Computed values

orthorhombic ordered In₀.₂Ga₀.₄Al₀.₄Sb(100) slab (space group Imm2), 6.7 Å film by PBE+D3 => ionization potential 4.7 eV
zircon-type YAsO₄(110) slab, 7.5 Å film by r²SCAN => ionization potential 7.9 eV
hexagonal BaAgAs(112̄0) slab (space group P6₃/mmc), 9.0 Å film by GGA-PBE => ionization potential 3.3 eV
alpha-MoCl₃, two-dimensional crystal, 1 layer by rev-vdW-DF2 => ionization potential 5.5 eV
Al2InGaTeSe3 (space group Cm), sheet, 1 layer by HSE06@PBE (remark: doubtful) => ionization potential 6.2 eV
trigonal In₂AlAs₂Sb(112̄0) slab (space group P3m1), 6.5 Å film by GGA-PBEsol => ionization potential 5.0 eV
monoclinic InGa₅Te₆ (space group Cm), two-dimensional crystal, 2 layers by r²SCAN+D3(BJ) => ionization potential 5.1 eV
InGaSSe (space group P3m1), sheet, 1 layer by optB88-vdW (remark: doubtful) => ionization potential 6.0 eV